Simulation summary

Crystal; Space group; Method; Calculated band gap [eV]
BaCaMo2O8; I-4; DFT-HSE06; 5.1